We ran PBEsol on HSE06 geometries on a Tc substitutional on Al (Tc$_\text{Al}$) in wurtzite AlN (charge -1, spin 5/2, about C3v symmetry, nucleus: Al with 4 N at 1.84 to 1.90 Å, 3.15 Å from the atom with the most spin, mean of 3 alike) (remark: the isotropic part lacks core polarization) and found that its isotropic ²⁷Al hyperfine coupling a is 4.88 MHz and its axial ²⁷Al hyperfine coupling b (A∥ = a + 2b) is 0.56 MHz.
When an Ir interstitial defect (Ir$_\text{i}$) in α-Al$_{2}$O$_{3}$ (charge -2, spin 1/2, about C1 symmetry, nucleus: Al with 5 O at 1.80 to 2.20 Å, 2.29 Å from the atom with the most spin) is calculated with DD-PBE0 on HSE06 geometries (remark: a lower, rearranged state exists; the isotropic part lacks core polarization), the isotropic ²⁷Al hyperfine coupling a is 29.2 MHz and the axial ²⁷Al hyperfine coupling b (A∥ = a + 2b) is 3.56 MHz.